Simulation summary

Hf3Ni2Cu3 (P-62m, hexagonal); r²SCAN; permittivity at 633 nm (ε1) -0.82; permittivity at 633 nm (ε2) 15
Zr3CoB7 (Cmcm, orthorhombic); r²SCAN; permittivity at 633 nm (ε1) 4.7; permittivity at 633 nm (ε2) 19
FeRuAl2 (P4/mmm, tetragonal); r²SCAN; permittivity at 633 nm (ε1) -4.6; permittivity at 633 nm (ε2) 21
Ta5Ge3 (I4/mcm, tetragonal); r²SCAN; permittivity at 633 nm (ε1) 1.8; permittivity at 633 nm (ε2) 19
BiPtInO6 (P42nm); r²SCAN; permittivity at 633 nm (ε1) 9.0; permittivity at 633 nm (ε2) 3.6
Pd5Te6 (C2/m, monoclinic); r²SCAN; permittivity at 633 nm (ε1) -17; permittivity at 633 nm (ε2) 9.7
CaGaAl (P-6m2, hexagonal); r²SCAN; permittivity at 633 nm (ε1) 0.41; permittivity at 633 nm (ε2) 31
TmCu2Si2 (I4/mmm, tetragonal); r²SCAN; permittivity at 633 nm (ε1) 0.38; permittivity at 633 nm (ε2) 20
Ba2MgGa7 (P-4m2, tetragonal); r²SCAN; permittivity at 633 nm (ε1) 0.55; permittivity at 633 nm (ε2) 29
AgTeBr4 (Cccm, orthorhombic); r2SCAN+rVV10; permittivity at 633 nm (ε1) -0.18; permittivity at 633 nm (ε2) 2.0
MgZrPd6 (P4/mmm, tetragonal); r²SCAN; permittivity at 633 nm (ε1) 19; permittivity at 633 nm (ε2) 33
Mg2Rh2Zn3 (C2/m, monoclinic); r²SCAN; permittivity at 633 nm (ε1) -4.5; permittivity at 633 nm (ε2) 18